{"formula": "product complex of the gas-phase protolysis Rh(hfac)(CO)2 + H2O2 → Rh(OOH)(CO)2 + Hhfac", "case": "singlet; Hhfac: hexafluoroacetylacetone (enol), hfac: hexafluoroacetylacetonate", "xc": "ωB97X-D3(BJ)", "d(H–O) for the bond formed by the reaction [angstrom]": 1.00, "H-O Mayer bond order (bond formed by the reaction)": 0.84}
{"formula": "transition state of the gas-phase protolysis Rh(hfac)(CO)2 + HCOOH → Rh(HCOO)(CO)2 + Hhfac", "case": "singlet path; Hhfac: hexafluoroacetylacetone (enol), hfac: hexafluoroacetylacetonate", "xc": "ωB97X-D3(BJ)", "distance between the H and O atoms of the bond being made [angstrom]": 1.13, "Mayer bond order of the forming H-O bond": 0.66}
{"formula": "an intermediate of the gas-phase silylation Ir(acac)(cod) + SiH2Cl2 → Ir(SiHCl2)(cod) + Hacac", "case": "singlet, whose only reacting bonds are the old Ir-O and the new Ir-Si; Hacac: acetylacetone (enol), acac: acetylacetonate, cod: 1,5-cyclooctadiene", "xc": "ωB97X-D3(BJ)", "d(H–O) for the bond formed by the reaction [angstrom]": 2.46, "H-O Mayer bond order (bond formed by the reaction)": 0.00}
{"formula": "the transition state of the gas-phase reaction MoCp2 + C6H5OH → MoH(OC6H5)Cp2", "case": "singlet path; second reactant: a molecular model of a phenolic hydroxyl; surface modeled: an oxidised carbon mask, or a resist", "xc": "ωB97X-D3(BJ)", "d(H–O) of the breaking bond [angstrom]": 1.27, "order of the breaking hydrogen-oxygen bond from Mayer analysis": 0.39, "distance between the Mo and H atoms of the bond being made [angstrom]": 1.78, "Mayer bond order of the forming Mo-H bond": 0.47, "distance between the Mo and O atoms of the bond being made [angstrom]": 2.26, "Mayer bond order of the forming Mo-O bond": 0.28}